{"formula": "(1 0 0) wurtzite-derived zinc silicon nitride surface", "case": "film 13.1 angstroms in thickness", "xc": "GGA-PBE", "electron affinity [eV]": 3.41}
{"formula": "(1 1 0) cubic aluminum phosphide surface", "case": "film 5.8 angstroms in thickness", "xc": "GGA-PBE", "electron affinity [eV]": 5.09}
{"formula": "(1 1 0) ordered Cs₀.₅K₀.₅F surface", "sg": "P4/mmm", "case": "film 11.7 angstroms in thickness", "xc": "SCAN", "electron affinity [eV]": 0.37}
{"formula": "(1 1 0) Li₄C₂PN₃ surface", "sg": "Amm2", "case": "film 6.0 angstroms in thickness", "xc": "GGA-PBEsol", "electron affinity [eV]": 1.71}
{"formula": "(1 0 0) monoclinic InGaO₃ surface", "sg": "C2/m", "case": "film 6.4 angstroms in thickness", "xc": "GGA-PBE", "electron affinity [eV]": 4.88}
{"formula": "Na3YCl6", "sg": "R-3", "case": "(11-20) surface, 14.1 Å film", "xc": "r²SCAN", "electron affinity [eV]": 2.20}
{"formula": "ordered SnS₁.₅Se₀.₅", "sg": "Cm", "case": "freestanding sheet, thickness of 2 layers", "xc": "rev-vdW-DF2", "remark": "doubtful", "electron affinity [eV]": 5.42}
{"formula": "(112̄0) ordered PbS₀.₈Te₀.₂ surface", "sg": "R3̄m", "case": "film 4.3 angstroms in thickness", "xc": "GGA-PBE", "electron affinity [eV]": 3.13}
{"formula": "TiSiO4", "sg": "C2/m", "case": "(100) surface, 4.4 Å film", "xc": "GGA-PBEsol", "electron affinity [eV]": 4.25}
{"formula": "(112̄0) GaAlNP surface", "sg": "P3m1", "case": "film 6.9 angstroms in thickness", "xc": "AM05", "electron affinity [eV]": 3.66}
{"formula": "(1 1 0) SnSeS surface", "sg": "Imma", "case": "film 5.3 angstroms in thickness", "xc": "GGA-PBEsol", "electron affinity [eV]": 4.71}
{"formula": "(112̄0) CdPbSeTe surface", "sg": "P3m1", "case": "film 9.2 angstroms in thickness", "xc": "GGA-PBE", "electron affinity [eV]": 3.35}
{"formula": "gold(I) bromide (AuBr)", "case": "Te-for-Br substitution (Te(Br)) in a sheet, 12.5% Te substitution", "xc": "HSE", "remark": "doubtful", "electron affinity [eV]": 5.39}
{"formula": "(1 1 0) rock-salt barium sulfide surface", "case": "film 11.4 angstroms in thickness", "xc": "PBE+D3(BJ)", "electron affinity [eV]": 2.11, "experiment": "BaS (cubic, Fm-3m): electron affinity 0.84 eV (800 K)"}
{"formula": "(0 1 0) BiSbSTe₂ surface", "sg": "Cm", "case": "film 6.3 angstroms in thickness", "xc": "GGA-PBEsol", "electron affinity [eV]": 4.52}
{"formula": "SnGe2SeTe2", "sg": "P3m1", "case": "(11-20) surface, 8.3 Å film", "xc": "GGA-PBE", "electron affinity [eV]": 4.02}
{"formula": "AlGaSeS", "case": "freestanding sheet", "xc": "HSE", "remark": "doubtful", "electron affinity [eV]": 3.60}
{"formula": "(1 0 1) ordered Mg₂Si₀.₅Ge₀.₅ surface", "sg": "P4/mmm", "case": "film 3.6 angstroms in thickness", "xc": "GGA-PBE", "electron affinity [eV]": 2.93}
{"formula": "(0 0 1) ordered Ge₀.₅Si₀.₅O₂ surface", "sg": "P2₁/c", "case": "film 7.1 angstroms in thickness", "xc": "GGA-PBE", "electron affinity [eV]": 4.14}
{"formula": "tungsten ditelluride (WTe₂)", "sg": "R3m", "case": "freestanding sheet, thickness of 3 layers", "xc": "DFT-LDA", "remark": "doubtful", "electron affinity [eV]": 3.96}
{"formula": "(1 0 0) t-zirconia surface", "case": "film 5.4 angstroms in thickness", "xc": "GGA-PBE", "electron affinity [eV]": 2.28, "experiment": "ZrO2 (phase not stated): electron affinity 2.4 eV"}
{"formula": "(1 1 0) chalcopyrite magnesium silicon nitride surface", "case": "film 6.5 angstroms in thickness", "xc": "PBE0@PBE", "electron affinity [eV]": 2.15}
{"formula": "(1 0 0) HgZn₂Se₃ surface", "sg": "Imm2", "case": "film 6.1 angstroms in thickness", "xc": "PBE+D3(BJ)", "electron affinity [eV]": 4.06}
{"formula": "Bi2Te2Se", "sg": "R-3m", "case": "sheet, 2 layers", "xc": "SCAN", "electron affinity [eV]": 4.59}